Calculated properties

[LDA] monoclinic Sn₃HfS₄Se₂Te₂ [Cm, #8]: density of states N(E) averaged over approximately E_F ± 0.4 eV = 0.273 states/eV per atom
[GGA-PBEsol] monoclinic ZrHf₂CN₂ [C2/m, #12], H atom occupying a N lattice site, on 1 of 10 sublattice sites: substitution energy E_sub = 3.0 eV
[r²SCAN] LaYS2 [R-3m], (11-20) surface, 7.9 Å film: average distance from each atom to its closest neighbor = 2.745 Å, film thickness measured between the outermost atomic centers = 6.101 Å, minimum interatomic distance = 2.630 Å
[GGA-PBEsol] tetragonal Al₂ZnPtCa [I4mm, #107]: B_0 = 82 GPa
[GGA-PBEsol] hexagonal InHf₂N [P6₃/mmc, #194], neutral C interstitial defect, 32 atoms per supercell: density of states N(E) averaged over approximately E_F ± 0.4 eV = 0.334 states/eV per atom
[r2SCAN50] tetragonal Zr₃GeO₈ [I4̄2m, #121], Re atom occupying a Zr lattice site (4-fold site), on 1 of 12 sublattice sites (remark: doubtful): calculated maximum gap around the Fermi energy = 5.432 eV
[HSE06] CoSI [C2/m], sheet, 1 layer: calculated E_g = 1.5 eV
[GGA-PBEsol] monoclinic ordered Ba₀.₂₅Ca₀.₇₅RuO₃ [Pm, #6]: volume = 12 Å^3/atom
[optB88-vdW] trigonal Al₃Cu₈Ru [P3m1, #156]: density of states N(E) averaged over approximately E_F ± 0.4 eV = 0.376 states/eV per atom
[HSE06] AlB2-type NbB2 [P6/mmm], Ba substituting for Nb, 1 in 8 (remark: doubtful: it includes the strain energy of another functional's geometry): substitution energy E_sub = 7.9 eV
[MGGAC] orthorhombic B₃AlNAs₃ [Amm2, #38]: harmonic mean of the directional hole effective masses = 0.293 m0
[r²SCAN] monoclinic AgSr₅O₆ [C2/m, #12], neutral O vacancy defect (site 1 of 2), 36 atoms per supercell: density of states N(E) averaged over approximately E_F ± 0.4 eV = 0.325 states/eV per atom